{"formula": "Ru(C5H5)2 adsorbed on the clean Pd(111) surface", "case": "associative (non-dissociative) adsorption at 0.95 nm⁻²", "xc": "r2SCAN+rVV10", "shortest C-Pd bond length between adsorbate and surface [Å]": 2.48, "largest change in Ru-C bond length on adsorption [Å]": 0.023, "largest change in carbon-carbon bond length on adsorption [Å]": 0.016}